Calculated properties

bixbyite indium oxide, O-Mo pair ($\mathrm{O_{i}}$–$\mathrm{Mo_{In}}$), charge 0, spin 1/2, on the In site with 6 O at a mean 2.19 Å, about C1 symmetry, nucleus: In with 6 O at 2.12 to 2.22 Å, 3.32 Å from the atom with the most spin; PBEsol on HSE06 geometries; Voronoi spin population of the atom 0.004 electrons
HfZrO$_4$ (HZO) in Pc, No. 7, La-F pair ($\mathrm{La_{Zr}}$–$\mathrm{F_{O}}$), polar orthorhombic phase, Hf and Zr in alternate (001) planes, charge -1, spin 1/2, on the O site with 1 Hf and 2 Zr at a mean 2.11 Å, about C1 symmetry, nucleus: Zr with 6 O at 2.11 to 2.42 Å and 1 F at 2.17 Å, with the most spin; DD-PBE0 on HSE06 geometries (remark: this charge is never the stable one); Voronoi spin population of the atom 0.462 electrons
ZnO (zinc oxide), In-Cu pair ($\mathrm{In_{Zn}}$–$\mathrm{Cu_{Zn}}$), charge +1, spin 1/2, about C1 symmetry, nucleus: Cu with 4 O at 1.91 to 2.14 Å, part of the defect and with the most spin; DD-PBE0 on HSE06 geometries; Voronoi spin population of the atom 0.780 electrons
diamond (carbon), Mg-B pair ($\mathrm{Mg_{C}}$–$\mathrm{B_{C}}$), charge 0, spin 1/2, about Cs symmetry, nucleus: C with 4 C at 1.53 to 1.55 Å, 2.34 Å from the atom with the most spin, mean of 2 alike; r2SCAN on HSE06 geometries; Voronoi spin population of the atom 0.038 electrons
HfSiO4 in I41/amd, Co on Hf's site, charge +1, spin 3, about C1 symmetry, nucleus: Co with 5 O at 1.93 to 2.13 Å, part of the defect and with the most spin; PBEsol on HSE06 geometries (remark: a lower, rearranged state exists; the ground state is unsure); Voronoi spin population of the atom 3.072 electrons
Si (silicon), Na-Au pair ($\mathrm{Na_{i}}$–$\mathrm{Au_{Si}}$), charge -1, spin 1/2, about C1 symmetry, nucleus: Si with 4 Si at 2.36 to 2.37 Å, 3.84 Å from the atom with the most spin; DD-PBE0 on HSE06 geometries; Voronoi spin population of the atom 0.032 electrons
3C-silicon carbide in F-43m, No. 216, B-B pair ($\mathrm{B_{Si}}$–$\mathrm{B_{Si}}$), 3C polytype, charge -1, spin 1/2, about Cs symmetry, nucleus: Si with 4 C at 1.88 to 1.90 Å, 4.92 Å from the atom with the most spin, mean of 2 alike; HSE06 hybrid DFT; Voronoi spin population of the atom 0.009 electrons; spin-up minus spin-down s occupation in the atom's PAW sphere 0.001 electrons; p-projected spin magnetization within the atom's PAW sphere 0.006 electrons; d contribution to the site's PAW-sphere spin magnetisation 0.001 electrons
m-hafnium oxide, W-Al pair ($\mathrm{W_{Hf}}$–$\mathrm{Al_{Hf}}$), charge -1, spin 1, about C1 symmetry, nucleus: Hf with 7 O at 2.03 to 2.27 Å, 3.3 Å from the atom with the most spin; HSE06 hybrid DFT; Voronoi spin population of the atom 0.003 electrons; d contribution to the site's PAW-sphere spin magnetisation 0.002 electrons